Simulation summary

Task: estimate the PBEsol ΔSCF on HSE06 geometries result for a Si atom (bonded to 1 H at 1.48 Å and 3 Si at 2.31 to 2.35 Å; bonded to the added H; 2.0 Å into the Si from the interface) at N on Si's site with added H (charge 0; 3.5 Å into the Si from the interface) in a stack of SiO2/Si(001) interface (remark: atoms' shifts narrowly missed their lab check; one small model of the interface; the frozen core made Si's shifts 12% too large in test molecules).
Answer: core-level Si 2p binding-energy shift (relative to the same atom without the defect) -0.18 eV, initial-state part of the Si 2p shift (relative to the same atom without the defect) -0.41 eV and final-state (screening) part of the Si 2p shift (relative to the same atom without the defect) 0.23 eV